{"formula": "(10-10)-oriented Al2 Ga1 Li3 O6 surface", "sg": "P31m", "case": "9.3 Å film", "xc": "PW91", "ionization potential [eV]": 5.9}
{"formula": "InGaAs2", "sg": "P3m1", "case": "(11-20) surface, 8.3 Å film", "xc": "BLYP", "calculated smallest direct gap [eV]": 1.290, "experiment": "bulk Ga0.5In0.5As (alloy, F-43m): band gap 0.75 eV"}